DFT results

Q: What does AM05 give for BaSbSi [No. 187] (lattice parameters set to BaGeSi values) (remark: doubtful)?
A: The Fermi velocity averaged over the Fermi surface is 7.113 10⁵ m/s.

Q: What does PBEsol give for GaZnCaSr [No. 216] (remark: doubtful)?
A: The Fermi velocity averaged over the Fermi surface is 5.679 10⁵ m/s.

Task: estimate the rMS-RPBEl result for ZnNi2Pd [No. 123] (remark: doubtful).
Answer: Fermi velocity averaged over the Fermi surface 3.670 10⁵ m/s

Task: estimate the LAK result for AlCuRu2 [No. 123] (remark: doubtful).
Answer: Fermi velocity averaged over the Fermi surface 3.796 10⁵ m/s

Task: estimate the HSE06 result for Zn3Al [No. 166] (+3% (0001) biaxial strain) (remark: doubtful).
Answer: Fermi velocity averaged over the Fermi surface 15.01 10⁵ m/s

Q: What does PBEsol give for Sc2TeS [R3m] (-1% biaxial strain in the (11-20) plane)?
A: The Fermi velocity averaged over the Fermi surface is 2.905 10⁵ m/s, the strain-induced change in total energy is 2.367 meV/atom and the avg. in-plane stress (+ = tension) is -1.888 GPa.

Q: What does LDA give for La2YCd [P4/mmm]?
A: The Fermi velocity averaged over the Fermi surface is 2.617 10⁵ m/s.

Task: estimate the rSCAN result for Al2MoW [No. 6] (lattice parameters set to WMoNi2 values) (remark: doubtful).
Answer: Fermi velocity averaged over the Fermi surface 5.500 10⁵ m/s

Q: What does PBEsol give for Rh (rhodium metal) [No. 194]?
A: The Fermi velocity averaged over the Fermi surface is 4.211 10⁵ m/s.

Task: estimate the MN12-SX result for L1₂-ordered AgPd3 ((001)-plane biaxial strain: -2.25%, cell clamped out of plane) (remark: doubtful).
Answer: Fermi velocity averaged over the Fermi surface 6.344 10⁵ m/s

Task: estimate the LDA result for AlGaBa2 [No. 160] (+3% (0001) biaxial strain) (remark: doubtful).
Answer: Fermi velocity averaged over the Fermi surface 2.313 10⁵ m/s

Task: estimate the PBEsol result for AuGeAs2 [No. 12] (at a pressure of 20 GPa) (remark: doubtful).
Answer: Fermi velocity averaged over the Fermi surface 10.03 10⁵ m/s

Task: estimate the rSCAN result for PtCdAgZn [P4mm] (on the lattice of PtAuAgZn) (remark: doubtful).
Answer: Fermi velocity averaged over the Fermi surface 8.732 10⁵ m/s

Q: What does HSE03 give for GaYCaSi [No. 38] (remark: doubtful)?
A: The Fermi velocity averaged over the Fermi surface is 3.065 10⁵ m/s.

Q: What does r2SCAN+rVV10 give for GaCoBa2 [No. 160] (remark: doubtful)?
A: The Fermi velocity averaged over the Fermi surface is 1.952 10⁵ m/s.

Task: estimate the r2SCAN+SOC result for GaNi2Mo [No. 123] (lattice parameters set to MoNi2Al values) (remark: doubtful).
Answer: Fermi velocity averaged over the Fermi surface 3.501 10⁵ m/s